HSE06 on r2SCAN geometries predicts that an O atom (bonded to 1 In, 1 Ga and 1 Zn; 3.42 Å from the defect) at interstitial H (charge -1; as H on metal; nearest metals Ga at 1.6 Å, In at 2.6 Å, Zn at 2.7 Å, In at 3.4 Å and Ga at 3.6 Å) in amorphous InGaZnO4 of low density (4.75 g/cm³) (remark: such values missed their lab check; a learned potential made the glass; usually not the lowest form at this charge) has a ¹⁷O quadrupole coupling C_Q (eQV_zz/h) of 4.71 MHz.